KCaVO4 (P21/c, No. 14), temperature: 300; Boltzmann equation in r²SCAN; average relative linewidth ⟨Γ/ω⟩ at 300 K from the r2SCAN phonon Boltzmann equation 30.02 %
VO (P63/mmc), temperature: 300, grain: 2; Boltzmann equation in r²SCAN; average relative linewidth ⟨Γ/ω⟩ at 300 K from the r2SCAN phonon Boltzmann equation 0.76 %; off-diagonal share of the lattice thermal conductivity at 300 K from r2SCAN Boltzmann transport 0.22 %
La3Sc2Ga3O12 (Ia-3d), temperature: 300; Boltzmann equation in r²SCAN; average relative linewidth ⟨Γ/ω⟩ at 300 K from the r2SCAN phonon Boltzmann equation 1.49 %
Cu7MgGe8O24 (P2/m, No. 10), temperature: 300; Boltzmann equation in r²SCAN; average relative linewidth ⟨Γ/ω⟩ at 300 K from the r2SCAN phonon Boltzmann equation 7.76 %; off-diagonal share of the lattice thermal conductivity at 300 K from r2SCAN Boltzmann transport 25.81 %
Y8Pt8O27 (Cm, No. 8); Boltzmann equation in r²SCAN; average relative linewidth ⟨Γ/ω⟩ at 300 K from the r2SCAN phonon Boltzmann equation 1.38 %
Cs2MgSnTe4 (C2/c), temperature: 300; Boltzmann equation in r²SCAN+rVV10; average relative linewidth ⟨Γ/ω⟩ at 300 K from the r2SCAN phonon Boltzmann equation 8.81 %